Calculated properties

hexagonal NaGeN (11-20) (space group P63mc, hexagonal), 4.7 Å thick film | DFT (PBE) | average nearest-neighbor distance ⟨dNN⟩ 2.027 Å | film thickness (nucleus to nucleus) 4.418 Å | minimum nearest-neighbour distance 1.823 Å